Simulation summary

r2SCAN gives CuTi4Hf (space group #123) a Hf 5d contribution to N(E_F) in states per eV per Hf atom of 1.18, a Ti 3d contribution to N(E_F) in states per eV per Ti atom of 0.83 and a Cu 3d contribution to N(E_F) in states per eV per Cu atom of 0.087. r2SCAN predicts that Nb2Ni2Ru (space group P4/mbm) has a Nb 4d contribution to N(E_F) in states per eV per Nb atom of 0.69, a Ni 3d contribution to N(E_F) in states per eV per Ni atom of 0.36 and a Ru 4d contribution to N(E_F) in states per eV per Ru atom of 0.49.